crystal  system  functional  remark  E_des(etch product) [eV]
fluorinated (-111) surface of monoclinic ZrO2 with 18.0 F atoms per nm²  reaction Zr(NH3)* + 4 F* → Zr vacancy + ZrF4(NH3)(g) at a top Zr atom (originally bonded to 6 F; already out on the surface, 6.4 Å from its lattice site), rebuilt surface, 1.33 nm² simulation cell  ωB97M-V//r2SCAN+rVV10  not checked against measurements; includes a rearrangement of the surface; the surface has many rebuilt forms, and lower ones may exist; the surface is metastable, as it has a lower form  2.93